Calculated properties

| Crystal | Symmetry | Theory | Result |
|---|---|---|---|
| TiCsP2S8 | No. 9 | r²SCAN+rVV10 | ⟨q_Bader⟩(Cs) 0.87 e; ⟨q_Bader⟩(Ti) 1.87 e; ⟨q_Bader⟩(P) 1.65 e; ⟨q_Bader⟩(S) -0.76 e |
| Au3Rb6BrCl2 | No. 12 | r²SCAN+rVV10 | ⟨q_Bader⟩(Rb) 0.82 e; ⟨q_Bader⟩(Au) -0.79 e; ⟨q_Bader⟩(Br) -0.83 e; ⟨q_Bader⟩(Cl) -0.86 e |
| InOF | No. 59 | r²SCAN+rVV10 | ⟨q_Bader⟩(In) 2.05 e; ⟨q_Bader⟩(O) -1.29 e; ⟨q_Bader⟩(F) -0.77 e |
| Sc5Bi3S | P63/mcm | r2SCAN | ⟨q_Bader⟩(Sc) 1.39 e; ⟨q_Bader⟩(Bi) -1.81 e; ⟨q_Bader⟩(S) -1.53 e |
| Ga6V6Zr | No. 71 | r2SCAN | ⟨q_Bader⟩(Zr) 1.44 e; ⟨q_Bader⟩(V) 0.52 e; ⟨q_Bader⟩(Ga) -0.76 e |
| RuLa2Si2 | No. 12 | r2SCAN | ⟨q_Bader⟩(La) 1.27 e; ⟨q_Bader⟩(Ru) -1.13 e; ⟨q_Bader⟩(Si) -0.71 e |
| C4H6O2S2 | No. 2 | r²SCAN+rVV10 | ⟨q_Bader⟩(C) 0.38 e; ⟨q_Bader⟩(H) 0.18 e; ⟨q_Bader⟩(O) -1.24 e; ⟨q_Bader⟩(S) -0.06 e |
| ordered Ga0.625Al0.375 | No. 12 | r2SCAN | ⟨q_Bader⟩(Ga) -0.36 e; ⟨q_Bader⟩(Al) 0.60 e |
| Na2Co(SeO4)2·2H2O | No. 2 | r²SCAN+U | ⟨q_Bader⟩(Na) 0.91 e; ⟨q_Bader⟩(Co) 1.49 e; ⟨q_Bader⟩(H) 0.65 e; ⟨q_Bader⟩(Se) 2.96 e; ⟨q_Bader⟩(O) -1.18 e |
| Ca2AuGa12 | P4/mmm | r2SCAN | ⟨q_Bader⟩(Ca) 1.39 e; ⟨q_Bader⟩(Au) -1.21 e; ⟨q_Bader⟩(Ga) -0.13 e |
| GaSrF5 | No. 19 | r2SCAN | ⟨q_Bader⟩(Sr) 1.77 e; ⟨q_Bader⟩(Ga) 2.19 e; ⟨q_Bader⟩(F) -0.79 e |
| Ca2Ag6In | P-3m1 | r2SCAN | ⟨q_Bader⟩(Ca) 1.42 e; ⟨q_Bader⟩(Ag) -0.44 e; ⟨q_Bader⟩(In) -0.17 e |
| AlMnCr4 | No. 123 | r2SCAN | ⟨q_Bader⟩(Cr) -0.07 e; ⟨q_Bader⟩(Mn) -0.06 e; ⟨q_Bader⟩(Al) 0.33 e |
| Sc5Ge4 | No. 62 | r2SCAN | ⟨q_Bader⟩(Sc) 1.51 e; ⟨q_Bader⟩(Ge) -1.89 e |
| PtLaCa | No. 38 | r2SCAN | ⟨q_Bader⟩(Ca) 1.19 e; ⟨q_Bader⟩(La) 1.13 e; ⟨q_Bader⟩(Pt) -2.32 e |
| IrHf2N2 | No. 139 | r2SCAN | ⟨q_Bader⟩(Hf) 2.15 e; ⟨q_Bader⟩(Ir) -0.76 e; ⟨q_Bader⟩(N) -1.76 e |